| Formula | Symmetry | System | Method | Remark | Surface energy γ [J/m^2] |
|---|---|---|---|---|---|
| SbP5 | P2_1/m, monoclinic | (001)-oriented surface, slab thickness = 10.8 Å | PBEsol | - | 0.47 |
| V5Ru2 | C2/m | (100) surface, 13.9 Å film | PBEsol | - | 3.43 |
| Ti2W | P2_1/m, monoclinic | (010)-oriented surface, slab thickness = 8.9 Å | PBEsol | - | 2.27 |
| Pd8AuSn2 | Immm, orthorhombic | (010)-oriented surface, slab thickness = 10.8 Å | r2SCAN+rVV10 | - | 1.81 |
| BaN3Cl | P2_1/m, monoclinic | (010)-oriented surface, slab thickness = 8.9 Å | HSE06 | - | 0.28 |
| Ag9Cu | P4/m | (110) surface, 9.0 Å film | PBEsol | - | 1.27 |
| In5Sn | R32 | (10-10) surface, 6.6 Å film | LDA | doubtful: it includes the strain energy of another functional's geometry | 0.51 |
| Fe4PdNi5 | Pmmm, orthorhombic | (110)-oriented surface, slab thickness = 8.2 Å | r2SCAN | doubtful: it includes the strain energy of another functional's geometry | 2.10 |
| BaScAgS2Se | Cmcm, orthorhombic | (110)-oriented surface, slab thickness = 3.8 Å | HSE06 | - | 0.54 |
| PbB2Se4 | I422 | (100) surface, 14.8 Å film | PBEsol | - | 0.24 |
| BaMg2AuAg | I4mm | (100) surface, 4.5 Å film | PBEsol | - | 0.74 |
| LaNiBN | P4/nmm, tetragonal | (100)-oriented surface, slab thickness = 7.4 Å | MACE-MPA-0 (machine-learned potential) | - | 1.37 |
| EuCd2Sb2 | P-3m1, trigonal | (0001)-oriented surface, slab thickness = 14.9 Å | MS-B86bl | doubtful: it includes the strain energy of another functional's geometry | 0.33 |
| La3Sb2S | P-3m1, trigonal | (10-10)-oriented surface, slab thickness = 11.5 Å | PBEsol | - | 1.34 |
| MgScPt | Pnma, orthorhombic | (001)-oriented surface, slab thickness = 4.1 Å | r2SCAN+SOC | - | 1.12 |
| ordered In0.75Ga0.25As0.25Sb0.75 | R3m, rhombohedral | (11-20)-oriented surface, slab thickness = 8.9 Å | HSE06 | doubtful: it includes the strain energy of another functional's geometry | 0.42 |